{"formula": "CdZnSSe", "sg": "Pmn21", "case": "(100) facet, slab thickness = 14.2 Å", "xc": "r²SCAN", "E_vac − E_VBM [eV]": 6.12}
{"formula": "GdScO3", "sg": "P21/m", "case": "(010) facet, slab thickness = 7.7 Å", "xc": "HSE12s", "E_vac − E_VBM [eV]": 5.84}
{"formula": "ScTaO4", "sg": "Pmn21", "case": "(100) facet, slab thickness = 5.9 Å", "xc": "HSE06", "E_vac − E_VBM [eV]": 7.95}
{"formula": "Zr2TaSiC4", "sg": "P3m1", "case": "(11-20) facet, slab thickness = 6.8 Å", "xc": "BEEF-vdW", "E_vac − E_VBM [eV]": 3.67}